Simulation summary

| formula | system | theory | remark | relative energy (polar phase set to zero) [meV per 5-atom cell] |
|---|---|---|---|---|
| GaInSe₃ quintuple layer of α-In₂Se₃ type (Se-In-Se-Ga-Se from the top) | AbCaB form (two octahedral metals, centred middle anion) strained to the polar lattice, vs. polar form with the bottom metal fourfold | LDA | not checked against measurements | 392.68 |
| monolayer In₂O₃ in the α-In₂Se₃ structure | in a form with sixfold metals and the middle anion centred (AbCaB), on its own relaxed lattice | PBEsol | not checked against measurements | -322.66 |
| an α-In2Se3-type monolayer of In2S2Se (S-In-S-In-Se from the bottom) | the polar form is the one with its fourfold metal below, in a form with sixfold metals and the middle anion centred (AbCaB), on its own relaxed lattice | r²SCAN+rVV10 | not checked against measurements | 44.91 |
| α-In₂Se₃-type monolayer of Ga₂S₂Se (S-Ga-S-Ga-Se from the bottom) | AbBaC-stacked polar form on its own relaxed lattice, the reference polar form having its fourfold metal below | PBEsol | not checked against measurements | 9.75 |